DFT results

Ga$_2$B$_2$N$_2$SbAs (Cm) by r2SCAN+D4 → near-Fermi-level density of states (DOS, window half-width ≈ 0.4 eV) 0.069 states/eV per atom
CaDyIr2Al (C2) by HSE12s → near-Fermi-level density of states (DOS, window half-width ≈ 0.4 eV) 0.367 states/eV per atom, spin polarization near E$_F$ -2.05 %, highest spin moment of any atom 5.081 μ_B
BiHf$_2$Zn$_2$Sb (Imma) by BEEF-vdW → near-Fermi-level density of states (DOS, window half-width ≈ 0.4 eV) 0.415 states/eV per atom
NbSn2PtS8 (P2/m) by DFT (r2SCAN) → near-Fermi-level density of states (DOS, window half-width ≈ 0.4 eV) 0.274 states/eV per atom
NiHfSi (Pnma) by DFT-PBEsol → near-Fermi-level density of states (DOS, window half-width ≈ 0.4 eV) 0.404 states/eV per atom, shear modulus (VRH average) 112.2 GPa, E$_{Hill}$ 280.4 GPa, polycrystalline Poisson's ratio ν (Hill average) 0.249, longitudinal sound speed in the polycrystalline material 5.708 km s⁻¹, transverse elastic wave velocity in the polycrystal 3.298 km s⁻¹
Nb$_2$Ta$_3$HfC$_6$ (P3m1) by optB88-vdW → near-Fermi-level density of states (DOS, window half-width ≈ 0.4 eV) 0.314 states/eV per atom
Nb$_4$S$_3$Se$_5$ (P3m1), -2.4% uniaxial strain along [1-100] by rVV10 → near-Fermi-level density of states (DOS, window half-width ≈ 0.4 eV) 0.741 states/eV per atom, strain energy per atom 4.821 meV/atom, uniaxial stress σ (positive in tension) -2.989 GPa
Sn$_4$Ga$_3$InPd$_4$ (P$\bar{4}$3m) by hybrid DFT (HSE06) → near-Fermi-level density of states (DOS, window half-width ≈ 0.4 eV) 0.319 states/eV per atom, highest zone-center phonon frequency of the computed cell 187.6 1/cm, enthalpy of mixing ΔH$_{mix}$ from the F$\bar{4}$3m end members PdInSn and PdGaSn 6.821 meV/atom
InAgCu (Cc) by HISS → near-Fermi-level density of states (DOS, window half-width ≈ 0.4 eV) 0.163 states/eV per atom, highest zone-center phonon frequency of the computed cell 204.5 1/cm
IrRh5Si4 (C2/m) by DFT-PBEsol → near-Fermi-level density of states (DOS, window half-width ≈ 0.4 eV) 0.249 states/eV per atom, shear modulus (VRH average) 100.8 GPa, E$_{Hill}$ 264.6 GPa, highest zone-center phonon frequency of the computed cell 441.5 1/cm, enthalpy of mixing ΔH$_{mix}$ from the P$\bar{3}$m1 end members Ir$_3$Si$_2$ and Rh$_3$Si$_2$ 5.268 meV/atom, polycrystalline Poisson's ratio ν (Hill average) 0.313
B$_5$N$_3$AsP (Amm2) by TPSS → near-Fermi-level density of states (DOS, window half-width ≈ 0.4 eV) 0.134 states/eV per atom
SnSO (P21212) by rVV10 → near-Fermi-level density of states (DOS, window half-width ≈ 0.4 eV) 0.107 states/eV per atom
Sn5Ge4Si (I-4) by DFT-PBEsol → near-Fermi-level density of states (DOS, window half-width ≈ 0.4 eV) 0.055 states/eV per atom, shear modulus (VRH average) 32.53 GPa, E$_{Hill}$ 81.31 GPa, elastic tensor component C$_{11}$ 91.62 GPa, elastic tensor component C$_{12}$ 32.39 GPa, elastic tensor component C$_{13}$ 38.59 GPa
Al$_4$FeMn (P4/mmm) by DFT (LDA) → near-Fermi-level density of states (DOS, window half-width ≈ 0.4 eV) 0.584 states/eV per atom, spin polarization near E$_F$ -38.25 %, highest spin moment of any atom 0.992 μ_B
TiSi4TaC6 (P3m1) by N12 (remark: doubtful: the average over energy may be far from the value at the Fermi level itself, and can even change the other way) → near-Fermi-level density of states (DOS, window half-width ≈ 0.4 eV) 0.177 states/eV per atom
ZrSc (Pmma), 3 + 3 superlattice by HISS → near-Fermi-level density of states (DOS, window half-width ≈ 0.4 eV) 0.816 states/eV per atom
GaAl2NAs2 (Cm) by DFT-PBEsol (remark: doubtful: it relaxed to a cell whose proportions differ from the given one's by over 8%) → near-Fermi-level density of states (DOS, window half-width ≈ 0.4 eV) 0.108 states/eV per atom
AlMo$_2$ (P$\bar{3}$m1) by LAK → near-Fermi-level density of states (DOS, window half-width ≈ 0.4 eV) 0.453 states/eV per atom
Li$_2$NaO$_9$ (Imm2) by hybrid DFT (HSE06) → near-Fermi-level density of states (DOS, window half-width ≈ 0.4 eV) 0.202 states/eV per atom
Ni$_2$NbTa$_3$ (Amm2) by hybrid DFT (HSE06) → near-Fermi-level density of states (DOS, window half-width ≈ 0.4 eV) 0.671 states/eV per atom, highest zone-center phonon frequency of the computed cell 241.1 1/cm, enthalpy of mixing ΔH$_{mix}$ from the Fmmm end members Ta$_2$Ni and Nb$_2$Ni -0.449 meV/atom
NbPt$_3$Se$_2$Te$_6$ (P3m1) by r2SCAN+SOC → near-Fermi-level density of states (DOS, window half-width ≈ 0.4 eV) 0.540 states/eV per atom
SnWO$_4$ (Cmmm) by DFT-PBEsol → near-Fermi-level density of states (DOS, window half-width ≈ 0.4 eV) 0.484 states/eV per atom, shear modulus (VRH average) 86.64 GPa, E$_{Hill}$ 206.3 GPa, highest zone-center phonon frequency of the computed cell 660.5 1/cm, polycrystalline Poisson's ratio ν (Hill average) 0.191, longitudinal sound speed in the polycrystalline material 5.166 km s⁻¹
AuNb (P4/mmm) by PBEsol+SOC → near-Fermi-level density of states (DOS, window half-width ≈ 0.4 eV) 0.884 states/eV per atom
Co$_4$Zr$_3$Ge$_4$ (Immm), -0.8% biaxial strain in the (001) plane by DFT (LDA) → near-Fermi-level density of states (DOS, window half-width ≈ 0.4 eV) 0.740 states/eV per atom
PtCu (Pmma) by hybrid DFT (HSE06) → near-Fermi-level density of states (DOS, window half-width ≈ 0.4 eV) 0.451 states/eV per atom, highest zone-center phonon frequency of the computed cell 225.9 1/cm
Ga$_3$CuSc$_2$ (Pmm2) by DFT-PBEsol → near-Fermi-level density of states (DOS, window half-width ≈ 0.4 eV) 0.539 states/eV per atom
Pd$_3$Zr$_3$TiHf$_2$Mg$_3$ (Cmm2) by WC → near-Fermi-level density of states (DOS, window half-width ≈ 0.4 eV) 0.643 states/eV per atom
Mo$_9$W$_2$Nb (Immm), +1.5% biaxial strain in the (010) plane by HISS → near-Fermi-level density of states (DOS, window half-width ≈ 0.4 eV) 0.390 states/eV per atom, average in-plane stress (σ$_{xx}$ + σ$_{yy}$)/2 (tensile > 0) 7.030 GPa
AlMg (Cmmm), on the lattice of MgZn by DFT (LDA) → near-Fermi-level density of states (DOS, window half-width ≈ 0.4 eV) 0.371 states/eV per atom, free-carrier plasma energy averaged over all directions 8.792 eV, (ρλ)_avg over directions 7.909 10⁻¹⁶ Ω m²
SnCoGe (F$\bar{4}$3m) by DFT-PBEsol → near-Fermi-level density of states (DOS, window half-width ≈ 0.4 eV) 0.603 states/eV per atom, highest zone-center phonon frequency of the computed cell 220.2 1/cm, enthalpy of mixing ΔH$_{mix}$ from the Fm$\bar{3}$m end members CoSn$_2$ and CoGe$_2$ 49.72 meV/atom
Rh$_2$MnSc (P4/mmm) by hybrid DFT (HSE06) → near-Fermi-level density of states (DOS, window half-width ≈ 0.4 eV) 0.291 states/eV per atom, spin polarization near E$_F$ -19.13 %, highest spin moment of any atom 4.321 μ_B
MoV4 (P-1) by DFT-PBEsol → near-Fermi-level density of states (DOS, window half-width ≈ 0.4 eV) 1.315 states/eV per atom